First-principles data

DFT-PBEsol gives magnesium replacing titanium in rocksalt titanium(IV) carbide (1 out of 27) a density of states within about 0.4 eV of the Fermi level of 0.197 states/eV per atom.